{"compound": "CuTaGe(001) surface", "space_group": "#62", "system": "14.7 Å thick film", "method": "DFT-r2SCAN", "density of electronic states g(E) within roughly 0.2 eV on either side of the Fermi level [states/eV per atom]": 0.377}
{"compound": "V₂SiO₅", "space_group": "#141", "system": "Cd_V, 1 out of 8", "method": "TPSSh", "calculated largest spacing between adjacent energy levels near the Fermi level [eV]": 0.659, "calculated HOMO-LUMO energy gap ΔEHL [eV]": 0.659, "total spin moment per cell [μ_B]": 13, "largest local magnetic moment (spin contribution) [μ_B]": 1.956}